Simulation summary

compound	space group	functional	result
C15H8Br2N2	P-1	r2SCAN+rVV10	elastic stiffness constant C24 0.4 GPa; elastic stiffness constant C25 -1.2 GPa; elastic stiffness constant C26 -0.9 GPa; elastic stiffness constant C34 0.8 GPa; elastic stiffness constant C35 -5.2 GPa; elastic stiffness constant C36 -1.7 GPa
Na2Lu2B2TeO10	P21/c	r²SCAN	elastic stiffness constant C46 3.9 GPa
Ag4(SO4)Te	P2_13	r²SCAN	elastic stiffness constant C11 67.2 GPa; elastic stiffness constant C12 32.1 GPa; elastic stiffness constant C44 15.0 GPa
MgRh2RuO6	R3	r²SCAN	elastic stiffness constant C15 -7.3 GPa
Ca2CuNSe	P4/mmm	r²SCAN	elastic stiffness constant C11 138 GPa; elastic stiffness constant C12 44.7 GPa; elastic stiffness constant C13 36.6 GPa; elastic stiffness constant C33 230 GPa; elastic stiffness constant C44 33.3 GPa; elastic stiffness constant C66 59.9 GPa
CoRhSe4	P2/m	r2SCAN+rVV10	elastic stiffness constant C46 -8.4 GPa
TiAuIn	F-43m	r²SCAN	elastic stiffness constant C11 164 GPa; elastic stiffness constant C12 95.2 GPa; elastic stiffness constant C44 58.2 GPa
Ti2NiRh	P4/mmm	r²SCAN	elastic stiffness constant C11 233 GPa; elastic stiffness constant C12 132 GPa; elastic stiffness constant C13 177 GPa; elastic stiffness constant C33 232 GPa; elastic stiffness constant C44 52.3 GPa; elastic stiffness constant C66 57.6 GPa
Ba4ZrN4	P-1	r²SCAN	elastic stiffness constant C45 -0.9 GPa; elastic stiffness constant C46 -0.2 GPa; elastic stiffness constant C56 0.2 GPa
L11 PdPt	-	r²SCAN	elastic stiffness constant C11 345 GPa; elastic stiffness constant C12 188 GPa; elastic stiffness constant C13 172 GPa; elastic stiffness constant C33 325 GPa; elastic stiffness constant C44 41.0 GPa; elastic stiffness constant C14 -14.9 GPa
Ba2Ir3O10	C2/m	r²SCAN	elastic stiffness constant C46 -0.9 GPa
Ni4Zn3Al	P4/mmm	r²SCAN	elastic stiffness constant C11 244 GPa; elastic stiffness constant C12 110 GPa; elastic stiffness constant C13 161 GPa; elastic stiffness constant C33 185 GPa; elastic stiffness constant C44 125 GPa; elastic stiffness constant C66 89.5 GPa
Y4Bi2AsP	P2/m	r2SCAN+rVV10	elastic stiffness constant C46 18.3 GPa
LiBeAs	P4/nmm	r²SCAN	elastic stiffness constant C11 161 GPa; elastic stiffness constant C12 6.0 GPa; elastic stiffness constant C13 20.7 GPa; elastic stiffness constant C33 102 GPa; elastic stiffness constant C44 38.0 GPa; elastic stiffness constant C66 14.5 GPa
Sr2Pt(OH)8	P2_1/c	r²SCAN	elastic stiffness constant C46 2.5 GPa
ZrNiRhCu	Pmmm	r²SCAN	elastic stiffness constant C11 274 GPa; elastic stiffness constant C12 154 GPa; elastic stiffness constant C13 147 GPa; elastic stiffness constant C22 276 GPa; elastic stiffness constant C23 136 GPa; elastic stiffness constant C33 252 GPa